transition-state theory on rev-vdW-DF2//r²SCAN+rVV10 predicts that MoCl5 adsorbed on a full inhibitor layer of imidazole (bound by imidazole → C3H3N2* + ½ H2; 5.9 per nm²) on bare Mo(110) (1.54 nm² cell) (remark: not checked against measurements; each molecule is taken to wait as the bound ion; the adsorbed precursor is ionized, so this holds only at about one per cell; with estimated vibrations) has an Arrhenius E_a for molecular desorption at 400 °C of 3.09 eV, a 250 °C rate constant for desorption as the intact molecule, as log10(k/s⁻¹) of -13.0, a 400 °C rate constant for desorption as the intact molecule, as log10(k/s⁻¹) of -6.3 and a 550 °C rate constant for desorption as the intact molecule, as log10(k/s⁻¹) of -2.1.
transition-state theory on r²SCAN+rVV10 predicts that HfCl4 adsorbed on a full inhibitor layer of 3-hexyne (bound by hexyne → C6H9* + ½ H2; 2.8 per nm²), less one molecule per cell, on clean TiN(100) surface (surface cell area 1.78 nm²) (remark: not checked against measurements; its electronic state is in doubt; with estimated vibrations) has an Arrhenius E_a for molecular desorption at 250 °C of 1.99 eV, a log10 of the pre-exponential for desorption of the adsorbed molecule without reaction, in s⁻¹, at 250 °C of 18.0, a 150 °C rate constant for desorption as the intact molecule, as log10(k/s⁻¹) of -5.8, a 250 °C rate constant for desorption as the intact molecule, as log10(k/s⁻¹) of -1.2 and a 350 °C rate constant for desorption as the intact molecule, as log10(k/s⁻¹) of 1.9.
transition-state theory on optB88-vdW//r²SCAN+rVV10 predicts that bis(tert-butylimido)bis(dimethylamido)molybdenum adsorbed on bare Cu(111) surface (surface cell area 1.48 nm²) (remark: not checked against measurements) has an Arrhenius E_a for molecular desorption at 250 °C of 1.37 eV, a 150 °C rate constant for desorption as the intact molecule, as log10(k/s⁻¹) of 6.3, a 250 °C rate constant for desorption as the intact molecule, as log10(k/s⁻¹) of 9.5, a 350 °C rate constant for desorption as the intact molecule, as log10(k/s⁻¹) of 11.6 and a 450 °C rate constant for desorption as the intact molecule, as log10(k/s⁻¹) of 13.1.
transition-state theory on rev-vdW-DF2//r²SCAN+rVV10 predicts that tricarbonyl(cycloheptatriene)molybdenum adsorbed on amorphous TiO2 surface with an OH density of 4.1 nm⁻² (surface cell area 1.46 nm²) (remark: not checked against measurements; one patch of a glass that a learned potential made) has an Arrhenius E_a for molecular desorption at 250 °C of 0.76 eV, a 150 °C rate constant for desorption as the intact molecule, as log10(k/s⁻¹) of 9.2, a 250 °C rate constant for desorption as the intact molecule, as log10(k/s⁻¹) of 11.0, a 350 °C rate constant for desorption as the intact molecule, as log10(k/s⁻¹) of 12.2 and a 450 °C rate constant for desorption as the intact molecule, as log10(k/s⁻¹) of 13.0.
transition-state theory on optB88-vdW//r²SCAN+rVV10 predicts that H2O adsorbed on a full inhibitor layer of ethanol (bound by EtOH + OH* → C2H5O* + H2O; 5.4 per nm²) on amorphous Al2O3 surface with an OH density of 7.2 nm⁻² (surface cell area 1.11 nm²) (remark: r2SCAN+rVV10 missed its lab check on layers' densities and losses; one patch of a glass that a learned potential made; the reference surface relaxed to a lower form; the slab has a lower form) has an Arrhenius E_a for molecular desorption at 250 °C of 0.73 eV, a 150 °C rate constant for desorption as the intact molecule, as log10(k/s⁻¹) of 7.4, a 250 °C rate constant for desorption as the intact molecule, as log10(k/s⁻¹) of 9.1, a 350 °C rate constant for desorption as the intact molecule, as log10(k/s⁻¹) of 10.2 and a 450 °C rate constant for desorption as the intact molecule, as log10(k/s⁻¹) of 11.0.
transition-state theory on rev-vdW-DF2//r²SCAN+rVV10 predicts that tricarbonyl(trimethylenemethane)ruthenium adsorbed on a full inhibitor layer of HCOOH (bound by HCOOH → CHO2* + ½ H2; 7.6 per nm²), less one molecule per cell, on bare Ru(0001) surface (surface cell area 1.57 nm²) (remark: not checked against measurements; the inhibitors move aside, over an unknown barrier; with estimated vibrations) has an Arrhenius E_a for molecular desorption at 250 °C of 0.56 eV, a 150 °C rate constant for desorption as the intact molecule, as log10(k/s⁻¹) of 11.4 and a 250 °C rate constant for desorption as the intact molecule, as log10(k/s⁻¹) of 12.8.
transition-state theory on rev-vdW-DF2//r²SCAN+rVV10 gives (dimethylamino)trimethylsilane adsorbed on β-Si3N4(0001) with 6.0 × 10¹⁴ cm⁻² OH and 6.0 × 10¹⁴ cm⁻² NH (surface cell area 1.50 nm²) (remark: not checked against measurements; the slab has a lower form) an Arrhenius E_a for molecular desorption at 250 °C of 0.84 eV, a 150 °C rate constant for desorption as the intact molecule, as log10(k/s⁻¹) of 7.6, a 250 °C rate constant for desorption as the intact molecule, as log10(k/s⁻¹) of 9.6, a 350 °C rate constant for desorption as the intact molecule, as log10(k/s⁻¹) of 10.9 and a 450 °C rate constant for desorption as the intact molecule, as log10(k/s⁻¹) of 11.8.
transition-state theory on rev-vdW-DF2//r²SCAN+rVV10 gives H2 adsorbed on AlN(0001), with NH2 on three in four of the top Al atoms and NH3 on the rest, carrying the product of N-H* + Mo(NtBu)2(NMe2)2 → N-Mo(NtBu)2(NMe2)* + HNMe2 (surface cell area 1.00 nm²) (remark: not checked against measurements; the polar slab has an unscreened field; the precursor's own reaction is doubtful) an Arrhenius E_a for molecular desorption at 250 °C of 0.00 eV, a 150 °C rate constant for desorption as the intact molecule, as log10(k/s⁻¹) of 11.7, a 250 °C rate constant for desorption as the intact molecule, as log10(k/s⁻¹) of 11.7, a 350 °C rate constant for desorption as the intact molecule, as log10(k/s⁻¹) of 11.7 and a 450 °C rate constant for desorption as the intact molecule, as log10(k/s⁻¹) of 11.7.
transition-state theory on HSE06-D3(BJ)//r²SCAN+rVV10 gives HfCl4 adsorbed on a full inhibitor layer of aniline (bound by aniline + OH* → C6H6N* + H2O; 4.3 per nm²) on amorphous InGaZnO4 surface with an OH density of 6.9 nm⁻² (surface cell area 1.16 nm²) (remark: not checked against measurements; one patch of a glass that a learned potential made; the slab has a lower form; with estimated vibrations) an Arrhenius E_a for molecular desorption at 250 °C of 0.56 eV, a 150 °C rate constant for desorption as the intact molecule, as log10(k/s⁻¹) of 9.8, a 250 °C rate constant for desorption as the intact molecule, as log10(k/s⁻¹) of 11.1 and a 350 °C rate constant for desorption as the intact molecule, as log10(k/s⁻¹) of 12.0.
transition-state theory on HSE06-D3(BJ)//r²SCAN+rVV10 predicts that bis(ethylcyclopentadienyl)ruthenium adsorbed on a full inhibitor layer of (tert-butyl)(dimethylamino)dimethylsilane (bound by SiMe2(tBu)(NMe2) + H* → SiC6H15* + C2H7N; 0.7 per nm²) on methylated amorphous SiO2 (a model of SiOCH), with 2.8 Si-CH3 and 1.4 OH per nm² (1.45 nm² cell) (remark: not checked against measurements; one patch of a glass that a learned potential made; the slab may have a lower form; with estimated vibrations) has an Arrhenius E_a for molecular desorption at 250 °C of 0.80 eV, a 150 °C rate constant for desorption as the intact molecule, as log10(k/s⁻¹) of 8.6, a 250 °C rate constant for desorption as the intact molecule, as log10(k/s⁻¹) of 10.5 and a 350 °C rate constant for desorption as the intact molecule, as log10(k/s⁻¹) of 11.7.
transition-state theory on r²SCAN+rVV10 predicts that bis(2,4-dimethylpentadienyl)ruthenium adsorbed on amorphous HfO2 surface with an OH density of 6.7 nm⁻² (surface cell area 1.19 nm²) (remark: not checked against measurements; one patch of a glass that a learned potential made) has an Arrhenius E_a for molecular desorption at 250 °C of 1.37 eV, a log10 of the pre-exponential for desorption of the adsorbed molecule without reaction, in s⁻¹, at 250 °C of 17.9, a 150 °C rate constant for desorption as the intact molecule, as log10(k/s⁻¹) of 1.5, a 250 °C rate constant for desorption as the intact molecule, as log10(k/s⁻¹) of 4.7, a 350 °C rate constant for desorption as the intact molecule, as log10(k/s⁻¹) of 6.8 and a 450 °C rate constant for desorption as the intact molecule, as log10(k/s⁻¹) of 8.3.
transition-state theory on rev-vdW-DF2//r²SCAN+rVV10 gives HfCl4 adsorbed on a full inhibitor layer of aniline (bound by aniline + OH* → C6H6N* + H2O; 2.7 per nm²) on a-MoO3 surface (4.1 OH nm⁻²) representing the native oxide of molybdenum (surface cell area 1.46 nm²) (remark: not checked against measurements; one patch of a glass that a learned potential made; with estimated vibrations) an Arrhenius E_a for molecular desorption at 250 °C of 1.03 eV, a 150 °C rate constant for desorption as the intact molecule, as log10(k/s⁻¹) of 5.5, a 250 °C rate constant for desorption as the intact molecule, as log10(k/s⁻¹) of 7.9 and a 350 °C rate constant for desorption as the intact molecule, as log10(k/s⁻¹) of 9.5.
transition-state theory on rev-vdW-DF2//r²SCAN+rVV10 gives MoCl5 adsorbed on a full inhibitor layer of pyridine (bound by pyridine → C5H4N* + H*; 3.8 per nm²), less one molecule per cell, on clean (001) surface of C54-type TiSi2 (surface cell area 1.57 nm²) (remark: not checked against measurements; the slab has a lower form; with estimated vibrations) an Arrhenius E_a for molecular desorption at 400 °C of 3.83 eV, a 250 °C rate constant for desorption as the intact molecule, as log10(k/s⁻¹) of -17.6, a 400 °C rate constant for desorption as the intact molecule, as log10(k/s⁻¹) of -9.3 and a 550 °C rate constant for desorption as the intact molecule, as log10(k/s⁻¹) of -4.1.
transition-state theory on r²SCAN+rVV10 gives hexamethyldisilazane adsorbed on bare W(110) surface (surface cell area 1.13 nm²) an Arrhenius E_a for molecular desorption at 250 °C of 1.00 eV, a log10 of the pre-exponential for desorption of the adsorbed molecule without reaction, in s⁻¹, at 250 °C of 19.5, a 150 °C rate constant for desorption as the intact molecule, as log10(k/s⁻¹) of 7.5, a 250 °C rate constant for desorption as the intact molecule, as log10(k/s⁻¹) of 9.8, a 350 °C rate constant for desorption as the intact molecule, as log10(k/s⁻¹) of 11.4 and a 450 °C rate constant for desorption as the intact molecule, as log10(k/s⁻¹) of 12.5.
transition-state theory on r²SCAN+rVV10 gives Mo(CO)6 adsorbed on hydroxylated monoclinic ZrO2(-111) facet bearing 4.5 bridging OH groups per square nanometer (surface cell area 1.33 nm²) (remark: not checked against measurements) an Arrhenius E_a for molecular desorption at 250 °C of 0.61 eV, a log10 of the pre-exponential for desorption of the adsorbed molecule without reaction, in s⁻¹, at 250 °C of 17.0, a 150 °C rate constant for desorption as the intact molecule, as log10(k/s⁻¹) of 9.8, a 250 °C rate constant for desorption as the intact molecule, as log10(k/s⁻¹) of 11.2, a 350 °C rate constant for desorption as the intact molecule, as log10(k/s⁻¹) of 12.1 and a 450 °C rate constant for desorption as the intact molecule, as log10(k/s⁻¹) of 12.7.
transition-state theory on r²SCAN+rVV10 predicts that tricarbonyl(trimethylenemethane)ruthenium adsorbed on a full inhibitor layer of trimethoxy(propyl)silane (bound by Si(nPr)(OMe)3 + H* → SiC5H13O2* + CH4O; 1.6 per nm²), less one molecule per cell, on amorphous Ta2O5 surface with an OH density of 4.7 nm⁻² (surface cell area 1.27 nm²) (remark: not checked against measurements; one patch of a glass that a learned potential made; the slab has a lower form; with estimated vibrations) has an Arrhenius E_a for molecular desorption at 250 °C of 0.60 eV, a log10 of the pre-exponential for desorption of the adsorbed molecule without reaction, in s⁻¹, at 250 °C of 17.6, a 150 °C rate constant for desorption as the intact molecule, as log10(k/s⁻¹) of 10.4, a 250 °C rate constant for desorption as the intact molecule, as log10(k/s⁻¹) of 11.8 and a 350 °C rate constant for desorption as the intact molecule, as log10(k/s⁻¹) of 12.7.
transition-state theory on r²SCAN+rVV10 predicts that tricarbonyl(trimethylenemethane)ruthenium adsorbed on a full inhibitor layer of bis(dimethylamino)dimethylsilane (bound by SiMe2(NMe2)2 → SiC6H17N2* + ½ H2; 1.2 per nm²) on bare Pt(111) surface (surface cell area 1.67 nm²) (remark: not checked against measurements; with estimated vibrations) has an Arrhenius E_a for molecular desorption at 250 °C of 2.28 eV, a log10 of the pre-exponential for desorption of the adsorbed molecule without reaction, in s⁻¹, at 250 °C of 18.9, a 150 °C rate constant for desorption as the intact molecule, as log10(k/s⁻¹) of -8.3, a 250 °C rate constant for desorption as the intact molecule, as log10(k/s⁻¹) of -3.1 and a 350 °C rate constant for desorption as the intact molecule, as log10(k/s⁻¹) of 0.4.
transition-state theory on r²SCAN+rVV10 gives butanethiol adsorbed on clean TiC(100) surface (surface cell area 1.21 nm²) (remark: not checked against measurements) an Arrhenius E_a for molecular desorption at 250 °C of 0.93 eV, a log10 of the pre-exponential for desorption of the adsorbed molecule without reaction, in s⁻¹, at 250 °C of 17.5, a 150 °C rate constant for desorption as the intact molecule, as log10(k/s⁻¹) of 6.4, a 250 °C rate constant for desorption as the intact molecule, as log10(k/s⁻¹) of 8.6, a 350 °C rate constant for desorption as the intact molecule, as log10(k/s⁻¹) of 10.0 and a 450 °C rate constant for desorption as the intact molecule, as log10(k/s⁻¹) of 11.0.
transition-state theory on r²SCAN+rVV10 gives bis(ethylcyclopentadienyl)ruthenium adsorbed on a full inhibitor layer of bis(dimethylamino)dimethylsilane (bound by SiMe2(NMe2)2 + H* → SiC4H12N* + C2H7N; 1.4 per nm²), less one molecule per cell, on Cu2O(100) with 5.6 bridging OH per nm² (a model of copper's native oxide) (1.43 nm² cell) (remark: not checked against measurements; with estimated vibrations) an Arrhenius E_a for molecular desorption at 250 °C of 1.16 eV, a log10 of the pre-exponential for desorption of the adsorbed molecule without reaction, in s⁻¹, at 250 °C of 18.2, a 150 °C rate constant for desorption as the intact molecule, as log10(k/s⁻¹) of 4.4, a 250 °C rate constant for desorption as the intact molecule, as log10(k/s⁻¹) of 7.0 and a 350 °C rate constant for desorption as the intact molecule, as log10(k/s⁻¹) of 8.8.
transition-state theory on optB88-vdW//r²SCAN+rVV10 predicts that bis(ethylcyclopentadienyl)ruthenium adsorbed on a full inhibitor layer of (dimethylamino)trimethylsilane (bound by SiMe3(NMe2) + H* → SiC3H9* + C2H7N; 2.7 per nm²), less one molecule per cell, on W native oxide, modeled as a-WO3 with 4.1 OH/nm² (surface cell area 1.46 nm²) (remark: not checked against measurements; one patch of a glass that a learned potential made; with estimated vibrations) has an Arrhenius E_a for molecular desorption at 250 °C of 1.07 eV, a 150 °C rate constant for desorption as the intact molecule, as log10(k/s⁻¹) of 5.5, a 250 °C rate constant for desorption as the intact molecule, as log10(k/s⁻¹) of 8.0 and a 350 °C rate constant for desorption as the intact molecule, as log10(k/s⁻¹) of 9.6.